First-principles data

[r2SCAN+U] johannsenite (MnCaSi2O6): net moment = 0.00 μB per atom
[r2SCAN+rVV10] Mg2CdZn2S5 [I-4m2]: net moment = 0.00 μB per atom